{"formula": "BiIn₂Te₃", "sg": "No. 71", "xc": "r²SCAN", "shear modulus [GPa]": 18, "Young's modulus [GPa]": 46}
{"formula": "Er2MnIr3", "sg": "P63/mmc", "xc": "r²SCAN", "shear modulus [GPa]": 64, "Young's modulus [GPa]": 170}
{"formula": "Mg14ZrCd", "sg": "P-6m2", "xc": "r²SCAN", "shear modulus [GPa]": 23, "Young's modulus [GPa]": 58}
{"formula": "GaSeY₂", "sg": "No. 194", "xc": "r2SCAN+rVV10", "shear modulus [GPa]": 37, "Young's modulus [GPa]": 95}
{"formula": "CuHfTi", "sg": "No. 129", "xc": "r²SCAN", "shear modulus [GPa]": 60, "Young's modulus [GPa]": 156}
{"formula": "SnW₃₁", "sg": "No. 225", "xc": "r²SCAN", "shear modulus [GPa]": 154, "Young's modulus [GPa]": 397}
{"formula": "Cu₈O₁₆Sr₇Zn", "sg": "No. 8", "xc": "r2SCAN+U", "shear modulus [GPa]": 60, "Young's modulus [GPa]": 153}
{"formula": "orthorhombic Lu₂O₁₂W₃", "xc": "r²SCAN", "shear modulus [GPa]": 20, "Young's modulus [GPa]": 51}